Computed values

Task: estimate the r2SCAN result for a neutral Si vacancy in Fe13Si3 [Pm-3m] (32-atom cell).
Answer: N(E) within ~0.4 eV of EF 0.627 states/eV per atom, spin polarization around the Fermi energy -38.99 %, total magnetic moment per cell 64.9 μB and maximum local spin moment 2.888 μB

Task: estimate the PBEsol result for Re substituting for Ti in A15 Ti3Ir [Pm-3n] (1 in 24).
Answer: N(E) within ~0.4 eV of EF 1.210 states/eV per atom

Q: What does optB88-vdW give for Ta4AuC3 [P63/mmc]?
A: The N(E) within ~0.4 eV of EF is 0.393 states/eV per atom.

Task: estimate the r²SCAN+SOC result for a Hg dopant on an Al site in Au7Al3 [P6_3mc] (1 in 12).
Answer: N(E) within ~0.4 eV of EF 0.271 states/eV per atom

Task: estimate the r2SCAN result for Fe5Sb4 [I4/m].
Answer: N(E) within ~0.4 eV of EF 0.605 states/eV per atom, spin polarization around the Fermi energy -26.08 % and maximum local spin moment 2.666 μB

Q: What does r2SCAN give for Pd5Ni2 [I4/mmm]?
A: The N(E) within ~0.4 eV of EF is 1.221 states/eV per atom, the spin polarization around the Fermi energy is -41.83 % and the maximum local spin moment is 0.851 μB.

Q: What does PBEsol give for a C dopant on an O site in Zr2O [P-3m1] (1 in 9)?
A: The N(E) within ~0.4 eV of EF is 0.534 states/eV per atom.

Task: estimate the r2SCAN result for Re at a substitutional site (11-fold site) in omega-phase Ti (1 in 36).
Answer: N(E) within ~0.4 eV of EF 1.087 states/eV per atom

Q: What does r²SCAN+rVV10 give for a Ni dopant on a Nb site in A15 Nb3Si (1 in 24)?
A: The N(E) within ~0.4 eV of EF is 0.844 states/eV per atom.

Q: What does rev-vdW-DF2 give for TaWS2Te2 [P-6m2] (remark: doubtful: a reported test of magnetic order or of stability may not show what is said of it)?
A: The N(E) within ~0.4 eV of EF is 0.646 states/eV per atom.

Task: estimate the OFR2 result for CrNi2Rh [P4/mmm].
Answer: N(E) within ~0.4 eV of EF 1.199 states/eV per atom, spin polarization around the Fermi energy 48.73 % and maximum local spin moment 2.184 μB

Task: estimate the r2SCAN result for Ta7Rh6 [R-3m].
Answer: N(E) within ~0.4 eV of EF 0.808 states/eV per atom